crystal, system, functional, remark, partial charge of the reacting W atom at the transition state from Bader analysis [e], partial charge of the reacting C atom at the transition state from Bader analysis [e], partial charge of the reacting H atom at the transition state from Bader analysis [e]
clean W(110) surface, "reaction HfCpCl3 → C5H4Cl3Hf* + H* (by C-H scission; HfCpCl3 = trichloro(cyclopentadienyl)hafnium) at a full inhibitor layer of butanethiol (bound by BuSH → C4H9* + S* + ½ H2; 2.7 per nm²), in-plane cell area 1.48 nm²", r²SCAN+rVV10, "the inhibitors move aside, over an unknown barrier", 0.30, -0.33, -0.11